First-principles data

crystal; symmetry; system; measured; functional; remark; conduction-band effective mass [m₀]
MgB2O4; I4/m; -; -; LDA; -; 0.64
kyanite (Al2SiO5); -; under biaxial strain of +1% in the (001) plane; -; r²SCAN; doubtful: a label or description may not fit the structure that was computed; 0.41
lapieite (CuNiSbS3); -; (001)-plane biaxial strain: +1%, cell clamped out of plane; -; r²SCAN; -; 0.58
monoclinic In2Ge2O7; -; -; -; LDA; -; 0.24
Na5AuCl4; C2/m; -; -; WC; doubtful; 0.54
potassium indium fluoride KInF3; R3; -; -; r2SCAN+D3(BJ); -; 0.74
orthorhombic GeS; Pnma; +1.8% shear strain between [100] and [010]; -; vdW-DF2; -; 0.44
perovskite KNiF3; Pm-3m; under biaxial strain of +0.75% in the (001) plane; -; PBEsol; doubtful; 2.23
LuBiC3N6; R3; -; -; mTASK; -; 1.03
2H-Si; -; under +0.75% shear between [11-20] and [0001]; unstrained Si (phase not stated): electron mass 0.19 m_e (smallest effective mass); vdW-DF3-opt1; doubtful; 0.27
strontium scandium oxide Sr2Sc2O5; P4/mmm; -; -; r²SCAN; -; 0.75
gallium aluminum phosphide Ga2Al5P7; R3m; +2% [11-20] uniaxial strain; -; r²SCAN; -; 0.36